{"formula": "Fe4 Mg1 Mn2 N2 Zn1", "sg": "I4/mmm", "xc": "GGA-PBEsol", "net spin moment [μ_B/atom]": 0.78}
{"formula": "Fe1 Pt2(001) slab", "sg": "I4/mmm", "case": "22.6 Å film", "xc": "MS-B86bl", "net spin moment [μ_B/atom]": 1.27}
{"formula": "Au1 Cs1 Te3 U1", "sg": "Cmcm", "xc": "GGA-PBEsol", "net spin moment [μ_B/atom]": 0.33}
{"formula": "Ag4CuNi4", "sg": "C2/m", "xc": "r²SCAN", "net spin moment [μ_B/atom]": 0.26}